Within r2SCAN+rVV10//rev-vdW-DF2, the overall reaction W(CH₃)₆(g) + 6 HCOOH(g) → W(s) + 12 CO(g) + 15 H₂(g) (remark: this method missed its lab check, putting depositions too far uphill) is found to have a reaction energy without zero-point or thermal corrections of 15.83 eV, a Gibbs free energy of reaction at 200 °C and 1 bar partial pressure of each gas of -0.11 eV, a Gibbs free energy of reaction at 300 °C and 1 bar partial pressure of each gas of -2.74 eV and a Gibbs free energy of reaction at 400 °C and 1 bar partial pressure of each gas of -5.38 eV.
Within DFT (r2SCAN), an O atom (bonded to 3 Ga and 1 Zn; 2.40 Å from the defect) at an O vacancy (charge +2; the missing O was bonded to 2 Ga and 1 Zn; nearest metals Ga at 2.0 Å, Ga at 2.1 Å, Zn at 2.5 Å, Ga at 3.6 Å and Zn at 3.7 Å) in amorphous gallium-zinc oxide (5:1 Ga:Zn) (remark: not checked against measurements; a learned potential made the glass; without the cell's charged background, about 0.2 eV higher per unit of positive charge; with the core hole its sign may differ) is found to have an initial-state O 1s binding energy relative to the average for oxygen in the defect-free film of 1.62 eV and a defect-induced initial-state shift in the O 1s binding energy of the same atom of 1.00 eV.
hafnium diboride [P6/mmm] (AlB2-type structure, in shear on (0001) along [2-1-10], other stresses relaxed) was studied in DFT (r2SCAN), where its shortest Hf–B bond length at peak stress among bonds present in the unstrained crystal equals 2.37 angstrom, its maximum Hf–B bond length at peak stress (bonds as defined in the unstrained crystal) equals 2.94 angstrom, its min. B-B distance at max. stress (neighbors defined at zero strain) equals 1.79 angstrom and its largest separation of initially neighboring boron atoms at the highest stress reached equals 1.81 angstrom.
Within r2SCAN ΔSCF on r2SCAN+rVV10 geometries, a C atom (bonded to 2 C, and to 2 Rh of the surface) of intact adsorbed dicobalt hexacarbonyl tert-butylacetylene on clean Rh(111) surface (coverage 1.01 per nm²) (remark: its lab check passed, but had no case like this; partly dissociated, with a bond stretched by over 18%; at best metastable, as a reacted form is lower) is found to have a BE(C 1s) relative to the Fermi edge with single-line experimental calibration of 283.62 eV.
Pb at the Si position in alpha-quartz silica [P3₂21] (charge -1, spin 1/2, about C1 symmetry, nucleus: O with 1 Si at 1.58 Å and 1 Pb at 2.13 Å, 2.13 Å from the atom with the most spin) was studied in PBEsol on HSE06 geometries, where its a_iso(¹⁷O) equals -101 MHz, its anisotropic ¹⁷O hyperfine coupling constant b (A∥ = a + 2b) equals -29.0 MHz and its atomic spin population (Voronoi partitioning) equals 0.186 electrons.
an N vacancy with added O near the interface of Si3N4 on the polar faces of Al0.25Ga0.75N (1.4 Å into the amorphous Si3N4 from interface 2, the N face, (000-1), of Al0.25Ga0.75N against Si3N4) was studied in hybrid DFT (HSE06) (remark: one site in one model; not checked against measurements), where its detachment energy of oxygen as a free atom, with the charge state staying at +1 equals 7.53 eV, its detachment energy of oxygen as a free atom, with the charge state staying at 0 equals 7.15 eV, its detachment energy of oxygen as a free atom, with the charge state staying at -1 equals 7.06 eV, its binding energy (BE) relative to gas-phase atomic O (EF − E_VBM = 0 in Al₀.₂₅Ga₀.₇₅N, positive means bound) equals 7.53 eV, its O removal energy referenced to the free atom at EF = (Ec + Ev)/2 of Al₀.₂₅Ga₀.₇₅N (positive if bound) equals 7.53 eV and its binding energy relative to an isolated O atom with the Fermi level at the conduction band minimum of Al₀.₂₅Ga₀.₇₅N (positive = bound) equals 7.06 eV.
Within r2SCAN ΔSCF on r2SCAN+rVV10 geometries, a surface Hf atom (bonded to 6 O, and to F of the adsorbate; 1.1 Å below the adsorbate-free surface's top heavy atom) beside reacted hexafluorobutadiene (turned into C4HF6 (with H from the slab, on Hf and O)) on monoclinic HfO₂(001) hydroxylated to 7.6 bridged OH groups/nm² (coverage 0.95 per nm²) (remark: its lab check passed, but had no case like this; other products may be lower; less sure for a transition metal in a compound) is found to have a Hf 4f7/2 CLS relative to the substrate component of -0.19 eV, an initial-state part of BE(Hf 4f7/2) − BE(substrate Hf 4f7/2) of -0.36 eV and a screening component of the substrate-referenced hafnium 4f7/2 binding-energy shift of 0.17 eV.
Within HSE06 ΔSCF on r2SCAN+rVV10 geometries, a Si atom (in C8H21N2Si; bonded to H and 2 N, and to O of the surface) of reacted SiH2(NHtBu)2 (split into C8H21N2Si (on Cu and O) and OH (with O from the slab, with no bond to the surface)) on bare (111) face of Cu₂O (coverage 0.81 per nm²) (remark: not checked against measurements; another termination may be more stable; the surface is metastable, as it has a lower form; includes a rearrangement of the slab; other products may be lower) is found to have a core-level Si 2p3/2 binding-energy shift (relative to Si bonded to 2 H and 2 N in gaseous SiH2(NHtBu)2) of 0.78 eV.
I randomly substituted for Al in aluminum [Fm3̄m] (2.9 per 100 lattice sites) was studied in DFT (PBEsol) (remark: many defects may have changed form on relaxing; a cell changed shape, which a film might not allow), where its shortest I–I distance equals 3.18 angstrom, its minimum interatomic distance r_min for I-Al pairs equals 2.67 angstrom and its shortest Al–Al distance equals 2.59 angstrom.
the reaction Hf(N(CH3)2)3(NH3)(Cp)* → Hf(N(CH3)2)2(NH3)(Cp)* + N(CH3)2* on Hf/N-terminated HfN(100) was studied in optB88-vdW//rev-vdW-DF2 (remark: the same calculation in rev-vdW-DF2 missed its lab check), where its intrinsic activation energy of the surface step, from the adsorbed reactant equals 0.71 eV.
Within PBEsol on HSE06 geometries, As on N's site next to Fe on Ga's site in wurtzite GaN [P63mc] (charge +2, spin 5/2, about Cs symmetry, nucleus: Ga with 4 N at 1.93 to 1.96 Å, 3.29 Å from the atom with the most spin, mean of 2 alike) (remark: a state with opposed spins is lower; not HSE06's ground state; not a gapped ground state in this method; the isotropic part lacks core polarization) is found to have an A_iso(⁶⁹Ga) of 9.99 MHz and an axial hyperfine coupling constant b of ⁶⁹Ga (with A∥ = a + 2b) of 1.33 MHz.
the dissociation of adsorbed N₂H₄ into adsorbed NH₂NH and H on CH₂CHCHCH₂-precovered Mo(110) (1.8 CH₂CHCHCH₂ per nm²) (1.12 nm² cell) was studied in rev-vdW-DF2 (remark: this method missed its lab check on clean surfaces' barriers; the layer has a lower arrangement that the search missed; any barrier to entering the layer is left out), where its ETS − E(gas-phase reactant) equals -0.91 eV.
Within B3LYP-D4/C-PCM, the wet-chemical oxidation by aqueous AcOOH of the Si-C bond of Si(OH)₂F-CH₂SiH₃, a cluster representing SiC or SiCO (3 further explicit waters, etchant at 1 mol/L, multistep oxidation) (remark: this method missed its lab check) is found to have a ΔG(lower → upper point) at T = 25 °C using the barrier-determining pair from ωB97M-V of 121.4 kJ/mol.
Within DFT (PBEsol), the close-packed steps (A and B in turn) on the (0001) surface of Co [P63/mmc] (unreconstructed, one layer high, from the vicinal (01-16) surface with terraces 6.4 Å wide, with two sorts of step in turn, for the Co atom with 10 neighbours within 2.92 Å) is found to have an outward displacement from the bulk position normal to the vicinal surface of 0.05 angstrom, a mean signed deviation of bond lengths from their bulk values of -0.1 %, a centre of gravity of the occupied d states referenced to the Fermi energy of -2.10 eV and an atomic magnetic moment of 1.67 Bohr magnetons.
Within HSE06 on r2SCAN geometries, an O atom (bonded to 4 In; 3.24 Å from the defect) at an O vacancy (charge 0; the missing O was bonded to 4 In; nearest metals In at 1.7 Å, In at 2.0 Å, In at 2.5 Å, In at 2.9 Å and Zn at 3.7 Å) in amorphous indium gallium zinc oxide with an atomic ratio of In:Ga:Zn = 10:1:1 (remark: such values missed their lab check; a learned potential made the glass) is found to have a ¹⁷O NMR quadrupolar coupling parameter C_Q of 2.54 MHz.
Within PBEsol (partly with r2SCAN force constants) + T-matrix and Boltzmann transport, Li at the In position in cubic indium oxide (C2-symmetric In site, charge +1, 1 unpaired electron, no free-carrier scattering, 1e20 defects/cm³) (remark: the same calculation in r2SCAN missed its lab check on dopants that give free carriers; the defect's scattering is probably a little low; leaves out scattering by the defect's spin or reorientation) is found to have a κL (300 K, boundary MFP 20 nm) of 2.96 W m-1 K-1, a κL (300 K, boundary MFP 100 nm) of 4.41 W m-1 K-1 and a κL (300 K, boundary MFP 1000 nm) of 6.94 W m-1 K-1.
Within ωB97X-D3(BJ), the activated complex in the gas-phase protolytic reaction between SiI(CH₃)₃ and HI that yields SiI₂(CH₃)₂ and CH₄ (singlet path) is found to have an interatomic distance R(H-C) of the incipient bond of 1.22 angstrom and a Mayer bond index for the forming H-C bond of 0.52.
The ligand transfer F* + Sn(acac)2 → acac* + SnF(acac), which hands acac to a top Y atom (originally bonded to 8 F) on YF₃(010) surface (1.66 nm² cell) was studied in r2SCAN+rVV10 (remark: this method missed its lab check on barriers; a lower path may exist; a more strongly bound state lies off this path), where its highest overall barrier between any state and a later state, with the desorption step counted equals 1.39 eV.
Within r2SCAN on HSE06 geometries, Ge on Zr's site next to interstitial O in monoclinic ZrO2 [P21/c] (charge +1, spin 1/2, about C1 symmetry, nucleus: O with 1 Ge at 1.86 Å and 2 Zr at 2.08 to 2.19 Å, 3.33 Å from the atom with the most spin) (remark: in a test radical the isotropic part was over 25% off the all-electron value) is found to have an a_iso(¹⁷O) of -12.8 MHz and an anisotropic ¹⁷O hyperfine coupling constant b (A∥ = a + 2b) of -9.81 MHz.
Within transition-state theory on r2SCAN+rVV10, the reaction O-H* + SiF4 → O-SiF3* + HF (first ligand exchange) on hydroxylated α-Al2O3(0001), with 15.3 bridging OH per nm² (1.37 nm² cell) (remark: this method missed its lab check on barriers; a lower path may exist; the products lie above the transition state) is found to have a log10 of the first-order rate constant in s⁻¹ for barrier crossing from the adsorbed state at 100 °C of 8.4, a log10 of the first-order rate constant in s⁻¹ for barrier crossing from the adsorbed state at 200 °C of 9.3, a log10 of the first-order rate constant in s⁻¹ for barrier crossing from the adsorbed state at 300 °C of 10.0 and a log10 of the first-order rate constant in s⁻¹ for barrier crossing from the adsorbed state at 400 °C of 10.4.
The etch step I(g) → I (on its neighbour Ge), with the surface's Ge-Ge parted (the first reaction of I• near the Ge-Ge back bond of (*Ge)GeI3; once the site has reacted with 2 HI) on Ge(111) whose top-layer Ge atoms each carry one H (1.25 nm² cell) was studied in r2SCAN+rVV10 (remark: its electronic state is in doubt), where its zero-point correction to the activation barrier from the adsorbed state equals 0.00 eV.
Within TASK on r2SCAN geometries, Sn-substituted anatase TiO₂ (I41/amd) ([Sn] = 4.6×10²⁰ cm⁻³, 1.56% of Ti sites) (periodic array of neutral dopants, at the undoped r2SCAN lattice, no spin-orbit coupling) (remark: not checked against measurements) is found to have a valence-band shift ΔEv relative to the undoped crystal, aligned at the host cores of -0.004 eV, a spectral weight retained by the valence band edge of 100 %, a Sn character of the VBM of 0.0 %, a doping-induced conduction band edge shift (aligned at the host cores) of 0.025 eV, a band-unfolding weight of the CBM state of 97 % and a Sn share of the CB edge of 0.0 %.
Within r2SCAN with half a core hole, a hydroxyl's O at interstitial H (charge +1) in amorphous indium-gallium oxide (2:1 In:Ga) (remark: such values missed their lab check; a learned potential made the glass; some sites include a lasting rearrangement of the glass) is found to have a site-to-site variation in the centroid shift of the oxygen K-edge absorption spectrum (1σ, 33 sites) of 0.26 eV, a shift of the O K-edge absorption centroid relative to the same atom without the defect, mean over the 7 sites bonded to 2 In of 1.16 eV, a change in centroid energy of an atom's O K-edge absorption on introducing the defect, averaged over the 4 sites with a first coordination shell of 2 In and 1 Ga of 1.22 eV, a shift of the O K-edge absorption centroid relative to the same atom without the defect, mean over the 11 sites bonded to 3 In of 1.42 eV, a change in centroid energy of an atom's O K-edge absorption on introducing the defect, averaged over the 3 sites with a first coordination shell of 1 In and 1 Ga of 1.40 eV and a change in centroid energy of an atom's O K-edge absorption on introducing the defect, averaged over the 7 sites with a first coordination shell of 1 In and 2 Ga of 1.33 eV.
the polar Pca2₁ phase of ZrO₂ with 12.5 cat.% Ti ((001) film at -2% biaxial strain, one quasi-random Zr28Ti4O64 cell, uniform polarization reversal with the polar and spacer layers swapping roles) was studied in r2SCAN+rVV10, where its mean anion shift relative to the cation sublattice equals 0.613 angstrom and its effective charge of an anion over its travel equals -2.05 e.
Al at the Y position in bixbyite yttrium oxide (charge +1, spin 1/2, on the Y site with 6 O at a mean 2.28 Å, about C1 symmetry, nucleus: Al with 4 O at 1.82 to 1.88 Å, part of the defect, 2.89 Å from the atom with the most spin) was studied in PBEsol on HSE06 geometries (remark: the isotropic part lacks core polarization), where its ²⁷Al Fermi contact coupling A_iso equals -6.83 MHz and its b(²⁷Al) = (A∥ − A_iso)/2 equals 0.37 MHz.
Within DFT (r2SCAN), Fe at the Ti position in AlTiN₂ [I4₁/amd] (an ordered alloy) is found to have a Fe Bader charge of 1.23 e, a Fe site moment, m(Fe) of 3.29 Bohr magnetons, a relaxation volume of 0.0 Å³ and a shortest Fe-N interatomic distance of 2.11 angstrom.
Within DFT (r2SCAN), an O atom (bonded to 3 In and 1 Ga; 3.72 Å from the defect) at interstitial H (charge -1; as H on metal; nearest metals In at 1.8 Å, In at 2.2 Å, Zn at 2.8 Å, In at 3.2 Å and Ga at 3.4 Å) in amorphous indium gallium zinc oxide with an atomic ratio of In:Ga:Zn = 3:2:1 (remark: not checked against measurements; a learned potential made the glass; usually not the lowest form at this charge; without the cell's charged background, about 0.2 eV higher per unit of positive charge; with the core hole its sign may differ) is found to have an initial-state O 1s binding energy relative to the average for oxygen in the defect-free film of -0.32 eV and a defect-induced initial-state shift in the O 1s binding energy of the same atom of -0.24 eV.
An O atom (bonded to 3 Hf at 2.00 to 2.22 Å; 4.5 Å into the amorphous HfO2 from the SiO2/HfO2 interface nearest the channel's upper face) in a stack of HfO₂/SiO₂/Si₀.₅Ge₀.₅(001) (channel strained to Si) was studied in hybrid DFT (HSE06) (remark: one small model of the interface; the alloy is an ordered stand-in), where its ground-state IAO charge of O equals -0.74 e.
Within HSE06 on r2SCAN+rVV10 geometries, 2H-phase MoTe₂ (P63/mmc) with 6.25% substitution of F for Te (dopant density 1.6×10²¹ cm⁻³) (bulk layered crystal, periodic array of neutral dopants, at the undoped r2SCAN+rVV10 lattice, site symmetry 3m, no spin-orbit coupling) (remark: not checked against measurements; another form is close in energy, and other methods may prefer it) is found to have a net magnetic moment per dopant of 1 Bohr magnetons, an atom-resolved magnetic moment M(F) of 0.00 Bohr magnetons and a magnetic moment on the atoms neighboring F of 0.89 Bohr magnetons.
Within LC-ωPBE-D3(BJ)/SMD//B3LYP-D4, SiH₂(GeH₃)-GeH₃ + NH₄⁺/F⁻ (aqueous Si–Ge cleavage, SiGe cluster model) (3 further explicit waters, etchant at 1 mol/L, its parts already together, associative path) (remark: this method missed its lab check) is found to have a ΔG of the product complex vs. separated reactants (25 °C) of -3.9 kJ/mol.
Within HSE06 + transition-state theory with a kT/h prefactor, a regular O atom near the interface of Al2O3 on As-terminated In0.5Ga0.5As(001) (1.0 Å into the amorphous Al2O3 from interface 1, the upper As-terminated (001) face of In0.5Ga0.5As against Al2O3, total charge +1, reaction: H in a bond of the channel → H on the interface's O) (remark: one path at one site in one model; not checked against measurements) is found to have a decadic logarithm of the forward rate constant in 1/s, corrected for zero-point energy, at 125 °C of 4.9, a decadic logarithm of the forward rate constant in 1/s, corrected for zero-point energy, at 400 °C of 8.4, a log10 kr (s⁻¹, ZPE-corrected, T = 125 °C) of 8.7 and a log10 kr (s⁻¹, ZPE-corrected, T = 400 °C) of 10.7.
Within G0W0 from r2SCAN + r2SCAN relaxation energies, Pb on Zr's site in ZrSiO4 [I41/amd] (remark: spin-orbit coupling matters here, and is left out; may be too deep; a charge may not be stable; the host's gap may be too narrow; not converged with the cell's size; not checked against measurements) is found to have an acceptor ionization energy (0/-) of 3.66 eV and a (-/2-) CTL above the VBM of 3.67 eV.